Formula, Space group, System, Theory, Remark, Result
fluorinated m-HfO2 (001) bearing 7.6 bridge-bonded F per nm², -, "recoil ejection of O from the surface, O held by 2 O-Hf bonds to the surface, 0.21 Å below the outermost atom, knocked at 50° to the outward normal with a random open azimuth, 16.74 eV recoil, single trajectory, 1.06 nm² slab cell, 0 K", r2SCAN molecular dynamics, -, maximum restoring force on the O atom 5.32 eV/Å; height gained by the oxygen atom at the force maximum 1.03 Å; exit angle relative to the surface normal as the oxygen breaks free 70 degrees; in-plane kinetic energy of O on leaving the surface 5.12 eV; Ek(slab) when the O gets clear of the surface 0.70 eV; largest displacement of any substrate atom when the oxygen atom breaks free of the surface 0.30 Å
Ni2Al3, P-3m1, "Hf migration by the vacancy mechanism, on Al's site, paired with a vacancy of Al, rich limits set by the pure elements or spontaneous vacancies, ignoring other compounds", RPBE on r2SCAN geometries, the same calculation in r2SCAN missed its lab check; an upper bound; diffusion in real samples may be far faster, "activation energy of diffusion with equilibrium vacancies, Ni-rich 2.28 eV; activation energy of diffusion with equilibrium vacancies, Al-rich 3.27 eV"
cubic yttrium oxide, -, "complex formed by yttrium-site aluminum and the hydrogen interstitial, 0 charge state, spin-1/2, at the Y site with 6 O neighbors at an average distance of 2.28 Å, near-C1 symmetry", r2SCAN on HSE06 geometries, this charge is never the stable one, integrated spin density summed over all Al sites 0.00 electrons; integrated spin density summed over all H sites 0.53 electrons; integrated spin density summed over all O sites 0.45 electrons; integrated spin density summed over all Y sites 0.02 electrons
am-InGaZnO4 with a surface OH concentration of 6.9 per nm², -, "O atom (in C5H8InO3; bonded to H and In, and to In of the surface; donating an H bond to O) of the adsorbed product of the step O-In(acac)2* + H2O → O-In(OH)(acac)* + Hacac (earlier: In(acac)3 binds at O-H and loses acac as Hacac), adsorption density 0.86 nm⁻²", PBEsol ΔSCF on r2SCAN+rVV10 geometries, "its lab check passed, but had no case like this; one small patch, and a learned potential made the glass; the surface is metastable, as it has a lower form; the product may have lower forms", "O 1s binding energy (referenced to the vacuum level of the adsorbate-free surface, calibrated to one measured line) 535.54 eV; O 1s relative binding energy (substrate line set to zero) 0.90 eV"
H transfer to the surface (SiH2I2* → SiHI2* + H*) on the Si-terminated TaSi2(10-12) slab with a preadsorbed Br layer of 7.9 atoms nm⁻², -, cell cross-section 1.53 nm^2, harmonic transition-state theory on rev-vdW-DF2, "this method missed its lab check on clean surfaces' barriers; the surface itself rearranges; an adsorbed state may be short-lived; it may split as it lands; the layer has a lower arrangement that the search missed; the layer rearranges into a higher form than its reference, and a lower one may exist; may include a further rebuilding of the surface; the barrier may be far too high, as the top wasn't joined to the reactant; no saddle, as the path falls straight to the products", "log10(k1/s⁻¹), forward step, T = 200 °C -9.0; log10(k1/s⁻¹), forward step, T = 300 °C -5.3; log10(k1/s⁻¹), forward step, T = 400 °C -2.7"
(-111)-oriented monoclinic ZrO2 after surface hydroxylation (4.5 × 10¹⁴ OH/cm² in bridging sites), -, "Hf atom (bonded to 4 O, and to 2 O of the surface) of intact adsorbed Hf(OMe)4, adsorption density 0.75 nm⁻²", PBEsol ΔSCF on r2SCAN+rVV10 geometries, "its lab check passed, but had no case like this; its calibration, in a metal, may not carry over; a bond of the surface opens; less sure for a transition metal in a compound", "Hf 4f7/2 binding energy (referenced to the vacuum level of the adsorbate-free surface, calibrated to one measured line) 20.58 eV"
Ni at the [0001] Σ13 (31-40) symmetric tilt grain boundary in hcp Ru, -, "Ru substitutional site, 3.0 Å off the boundary plane, 1 solute/0.83 nm²", r2SCAN, this method missed its lab check, E_seg relative to a substitutional site in bulk Ru (negative if bound) -0.14 eV
zincite (zinc oxide), -, "nitrogen interstitial, orientation-averaged, defect charge +1, spin moment 2 μB, concentration 1·10²⁰ cm⁻³, neglecting scattering by free electrons and holes", PBEsol (partly with r2SCAN force constants) + T-matrix and Boltzmann transport, "the same calculation in r2SCAN missed its lab check on dopants that give free carriers; the defect's scattering is probably a little low; leaves out scattering by the defect's spin or reorientation; from a small supercell, whose images affect the defect strongly", reduction in lattice thermal conductivity at 300 K 24 %; increase in thermal resistivity at 300 K 6.7 m K/kW